Calculations on tetrakis(dimethylamido)hafnium adsorbed on a full inhibitor layer of CF3COOH (bound by CF3COOH → C2O2F3* + ½ H2; 6.3 per nm²) on bare Ru(0001) (1.57 nm² cell) with transition-state theory on optB88-vdW//r2SCAN+rVV10 (remark: not checked against measurements; the adsorbed precursor is ionized, so this holds only at about one per cell; with estimated vibrations) yield a Arrhenius activation energy of molecular desorption (250 °C) of 1.07 eV, a log10 of the rate constant of molecular desorption in s⁻¹ (150 °C) of 6.3, a log10 of the rate constant of molecular desorption in s⁻¹ (250 °C) of 8.8 and a log10 of the rate constant of molecular desorption in s⁻¹ (350 °C) of 10.4.
With PBEsol on r2SCAN geometries, we obtain for Cu solute in WC (tungsten carbide) (space group P6̄m2) (rich conditions defined by equilibrium with the elemental solids or by vacancy formation energies falling to zero, other intermetallic or compound phases disregarded) (remark: the same calculation in r2SCAN missed its lab check) an equilibrium activation energy of diffusion by W vacancies, from its most stable site (W-rich) of 9.54 eV, an equilibrium activation energy of diffusion by C vacancies, from its most stable site (W-rich) of 5.57 eV, an equilibrium activation energy of diffusion by W vacancies, from its most stable site (C-rich) of 9.05 eV and an equilibrium activation energy of diffusion by C vacancies, from its most stable site (C-rich) of 7.04 eV.
With PBE0-D3(BJ)//ωB97X-D3(BJ), we obtain for the gas-phase dissociation AsH2(vinyl) → AsH2 + C2H3 (remark: not checked against measurements) a bond dissociation energy at 0 K of 2.99 eV.
With r2SCAN ΔSCF on r2SCAN+rVV10 geometries, we obtain for a surface Co atom (bonded to 9 Co, and to C of the adsorbate; level with the adsorbate-free surface's top heavy atom; one of 5 alike) beside reacted Pt(MeCp)Me3 (split into C7H10Pt (on Co) and 2 × CH3 (on Co)) on uncovered (0001) face of cobalt (at a coverage of 1.19/nm²) (remark: its lab check passed, but had no case like this; other products may be lower; about the mean of a spin-split line) a core-level Co 2p3/2 binding-energy shift (relative to the substrate's own line) of -0.08 eV, an initial-state part of the Co 2p3/2 shift (relative to the substrate's own line) of -0.12 eV and a final-state (screening) part of the Co 2p3/2 shift (relative to the substrate's own line) of 0.04 eV.
With LAK on r2SCAN geometries, we obtain for an O atom (neighbours Zn at 1.97 Å (which has 4 O), Zn at 2.02 Å (4 O), Zn at 2.04 Å (4 O), Zn at 2.12 Å (3 O); 2.35 Å from the defect) with the most spin in its sphere at an O vacancy holding two H (charge +1; as two H on metals; the missing O was bonded to 4 Zn; nearest metals Zn at 1.8 Å, Zn at 1.9 Å, Zn at 2.3 Å, Zn at 2.4 Å and Zn at 3.1 Å) in indium zinc oxide (amorphous, 1 In per 5 Zn) (remark: a learned potential made the glass; the structure isn't a minimum in HSE06; this form is never the stable one in HSE06) a net s spin on the atom (in its PAW sphere) of 0.005 electrons and a net p spin on the atom (in its PAW sphere) of 0.152 electrons.
With PBE0-D3(BJ)//ωB97X-D3(BJ), we obtain for the gas-phase ion-pair formation e⁻ + SnMe3Ph → SnMe3⁺ + Ph⁻ + e⁻ (remark: not checked against measurements) a thermochemical threshold energy at 0 K of 8.68 eV.
With r2SCAN, we obtain for substitutional N at the O site in a-InGaZnO with In:Ga:Zn = 2:1:1 (charge 0, with N bonded to Ga at 1.86 Å, Ga at 1.90 Å, Zn at 2.04 Å, In at 2.14 Å) (remark: a learned potential made the glass) a Bader charge of that N of -1.36 e.
With harmonic transition-state theory on optB88-vdW//rev-vdW-DF2, we obtain for Rh(211): SiH₃OC(CH₃)(CHC(CH₃)(O))* -> SiH₂OC(CH₃)(CHC(CH₃)(O))* + H* (remark: the same calculation in rev-vdW-DF2 missed its lab check on barriers; a lower, chelated state may have been missed; it probably has a faster way to split; the saddle is mainly another motion than the bond's breaking) a log10 of the forward rate constant in s⁻¹ (200 °C) of 11.9, a log10 of the forward rate constant in s⁻¹ (300 °C) of 12.1 and a log10 of the forward rate constant in s⁻¹ (400 °C) of 12.2.
With CCSD(T)//ωB97X-D3(BJ), we obtain for the gas-phase dissociation StBu → tBu + S (parent molecule: tert-butanethiyl radical) (remark: not checked against measurements) a bond dissociation energy at 0 K of 2.94 eV.
With r2SCAN+rVV10, we obtain for a vacuum-separated HfO₂ (1̄11) slab containing 5 cation layers and constructed from the monoclinic structure (space group P21/c) (biaxially strained by -1.5%, no adsorbates) (remark: not checked against measurements) a spacing between cation layers 1 and 2 (counted from the surface, mean of both faces) of 3.176 Å and a spacing between cation layers 2 and 3 (counted from the surface, mean of both faces) of 3.167 Å.
With dielectric-dependent range-separated hybrid r2SCAN, we obtain for Te on Ga's site in free-standing monolayer GaTe (remark: such values missed their lab check) a transition level above valence band (-1/-2) of 2.85 eV, a transition level below conduction band (-1/-2) of -0.01 eV and a transition level relative to the vacuum level (-1/-2) of -3.24 eV.
With r2SCAN+rVV10, we obtain for a free-standing (011) film of 7 cation layers cut from polar orthorhombic (Pca21) Hf0.5Zr0.5O2 (polar axis c, Hf and Zr in alternate planes, bare) (remark: not checked against measurements; it may have no barrier to the lower form; only metastable) a mean cation Bader charge in cation layer 1 (counted from the polarization's positive face) of 2.58 e, a mean cation Bader charge in cation layer 2 (counted from the polarization's positive face) of 2.66 e, a mean cation Bader charge in cation layer 3 (counted from the polarization's positive face) of 2.66 e, a mean cation Bader charge in cation layer 4 (counted from the polarization's positive face) of 2.67 e, a mean cation Bader charge in cation layer 5 (counted from the polarization's positive face) of 2.67 e and a mean cation Bader charge in cation layer 6 (counted from the polarization's positive face) of 2.66 e.
Calculations on Ga-for-Zn substitution at the (101̄0) 180° domain wall of wurtzite-structure ZnO (inversion boundary IDB* with zigzag structure, defect with q = +1, periodic wall area 101 Å² per defect, wall moved without bending) with r2SCAN+rVV10 (remark: not checked against measurements) yield a barrier for the same area of wall without the defect of 1.500 eV.
With ωB97X-D3(BJ), we obtain for gaseous TaCl4(OiPr)⁺ (doublet, cation of: tetrachloro(isopropoxo)tantalum) a shortest Ta-Cl distance (center to ligand) of 2.244 Å, a longest Ta-Cl distance (center to ligand) of 2.424 Å, a Ta-O distance of 1.768 Å, a smallest Cl-Ta-Cl angle of 63 degrees, a largest Cl-Ta-Cl angle of 143 degrees and a smallest Cl-Ta-O angle of 105 degrees.
With LAK on r2SCAN geometries, we obtain for a Zn atom (bonded to 5 O at 1.90 to 2.19 Å) in a-InGaZnO (In:Ga:Zn = 1:3:6) (defect-free, melt-quenched sample 3) (remark: such values missed their lab check; a learned potential made the glass) a quadrupole coupling C_Q of ⁶⁷Zn of 26.0 MHz.
With optB88-vdW//rev-vdW-DF2, we obtain for the reaction MoO2I2(g) + 3 HCOOH(g) → Mo(s) + 3 CO2(g) + 2 H2O(g) + 2 HI(g) (remark: this method missed its lab check, putting depositions too far uphill) an electronic reaction energy of 0.81 eV, a reaction free energy with each gas at 1 bar (200 °C) of -1.17 eV, a reaction free energy with each gas at 1 bar (300 °C) of -1.53 eV and a reaction free energy with each gas at 1 bar (400 °C) of -1.89 eV.
Calculations on surface decomposition of CH₃CH₂CH₂C* to CH₃CH₂CHC* + H* on the Si termination of tetragonal-phase WSi₂(112) with harmonic transition-state theory on optB88-vdW//rev-vdW-DF2 (remark: the same calculation in rev-vdW-DF2 missed its lab check on barriers) yield a log10 of the forward rate constant in s⁻¹ (200 °C) of 2.8, a log10 of the forward rate constant in s⁻¹ (300 °C) of 4.6, a log10 of the forward rate constant in s⁻¹ (400 °C) of 5.9 and a log10 of the backward rate constant in s⁻¹ (300 °C, per site at unit coverages) of 5.1.
Calculations on the gas-phase reaction Ru(C2H5)Cp(CO)2 + cyclo[OSiH2OSiH2OSiH2] → Ru(OSiH2OSiH2OSiH2CH2CH3)Cp(CO)2 (second reactant: a molecular model of a siloxane ring of three Si; surface modeled: silica) with transition-state theory with Eckart tunneling on ωB97M-V//ωB97X-D3(BJ) (remark: not checked against measurements; part of the path wasn't followed, so the barrier may be higher) yield a log10 of the reaction probability per collision (100 °C, high-pressure limit) of -39.6, a log10 of the reaction probability per collision (200 °C, high-pressure limit) of -32.6, a log10 of the reaction probability per collision (300 °C, high-pressure limit) of -27.9 and a log10 of the reaction probability per collision (400 °C, high-pressure limit) of -24.7.
Calculations on gaseous HfCpH2 (name: (cyclopentadienyl)dihydridohafnium) with ωB97M-V//ωB97X-D3(BJ) (remark: not checked against measurements; a ground state's spin is unsure) yield an adiabatic electron affinity of 0.37 eV and an anion vertical detachment energy of 0.48 eV.
Calculations on the aqueous cleavage of the Si-O bond of Si(OH)3-OSO2OH (a cluster model of SiO2 in sulfuric acid) by H3PO4 (3 extra explicit H2O, [etchant] = 1 M, associative pathway) with ωB97M-V/C-PCM//B3LYP-D4 (remark: this method missed its lab check; the change with temperature is unreliable) yield a log10 of the Eyring rate per bond in s⁻¹ (80 °C, 1 mol/L of etchant) of 7.3 and a log10 of the Eyring rate per bond in s⁻¹ (160 °C, 1 mol/L of etchant) of 6.9.
With ωB97M-V//ωB97X-D3(BJ), we obtain for cleavage of the MoBr₃–O bond in gas-phase MoOBr₃ (remark: not checked against measurements; unsure, as CCSD(T) disagrees) a bond dissociation energy at 0 K of 5.85 eV.
With r2SCAN on r2SCAN+rVV10 geometries, we obtain for an O atom (bonded to C, and to Si of the surface) of intact adsorbed CF3COOH on dried a-SiO₂ slab with a free OH coverage of 1.4 nm⁻² and strained Si exposed at the surface (at a coverage of 0.69/nm²) (remark: one small patch, and a learned potential made the glass; the surface is metastable, as it has a lower form; at best metastable, as a reacted form is lower) a Bader charge of O (ground state) of -1.26 e, a Bader charge of O (with the core hole, counting its charge) of -0.73 e and an adsorbate's gain of Bader electrons with the core hole (which overstates the charge transfer) of 0.15.
With r2SCAN+rVV10//rev-vdW-DF2, we obtain for the reaction TiCpCl3* + Si* → TiCpCl2* + SiCl* on Si-terminated C49-TiSi2(021) (axes a < c < b) (remark: this method puts whole depositions too far uphill; the surface itself rearranges) a reaction energy (each species adsorbed separately) of -1.63 eV.
Calculations on the open ledge with line direction [112̄] on the (111)-oriented surface of NiSi₂ (nickel silicide) (C1 (fluorite), unreconstructed, vicinal plane: (132), terrace: 7.6 Å wide with a complete Si-Ni-Si top layer, step: one layer high and stoichiometric, edge: most stable in PBEsol at the centre of the chemical potential window, lowest coordination number: 5 (silicon)) with LDA on rescaled PBEsol geometries (remark: the same calculation in r2SCAN+rVV10 missed its lab check) yield a step formation energy per period of 1260 meV and a step formation energy per length of 191.8 meV/Å.